First-principles data

crystal  symmetry  system  method  result
NV₈(1 0 0) surface  P4₂/mnm, No. 136  12.9 Å film  HISS  density of states within about 0.2 eV of the Fermi energy 0.664 states/eV per atom
AlMnSi(0 0 1) surface  P4/nmm, No. 129  17.1 Å film  DFT (PBEsol)  density of states within about 0.2 eV of the Fermi energy 0.640 states/eV per atom; spin polarization around the Fermi energy -36.57 %; maximum local spin moment 1.630 μ_B